First-principles data

With r2SCAN, we obtain for trigonal CaMgCu2Ga2 (P-3m1, trigonal) a field gradient Vzz (Ga) of 6.44 ×10²¹ V/m², a field gradient's asymmetry (Ga) of 0.00, a quadrupole coupling size (Ga) of 26.6 MHz and a highest NQR line (Ga) of 13.3 MHz.